Computed values

AlGa$_2$BP$_4$ (Amm2), uniaxially strained by -1.5% along [010] by DD-RSH-CAM → calculated smallest direct gap 1.719 eV
TiAuGa2 (P4/mmm), on the lattice of TiAuAl2 by r2SCAN meta-GGA (remark: without LO-TO splitting) → maximum zone-center phonon frequency (no LO-TO splitting) 255 1/cm
B2 AlSc by DFT (PBEsol) → mean density of states in a window of roughly ±0.4 eV centred on E$_F$ 0.508 states/eV per atom, Hill-averaged shear modulus G$_H$ 45.03 GPa, polycrystalline Young's modulus (Hill) 114.2 GPa, elastic tensor component C$_{11}$ 99.42 GPa, elastic tensor component C$_{12}$ 73.26 GPa, elastic tensor component C$_{44}$ 96.13 GPa
SnBe$_2$GeP$_4$ (I$\bar{4}$) by DFT (PBEsol) → elastic tensor component C$_{13}$ 54.98 GPa, elastic tensor component C$_{33}$ 140.9 GPa, elastic tensor component C$_{44}$ 69.51 GPa, isotropic Poisson ratio (VRH) 0.221, polycrystalline longitudinal sound velocity 6.512 km/s, polycrystalline shear wave velocity 3.896 km/s